{"compound": "BH adsorbed on Mo(111)", "method": "rev-vdW-DF2", "shortest bond from adsorbate B to surface Mo [Å]": 2.12, "B-H bond length within the adsorbate [Å]": 1.21}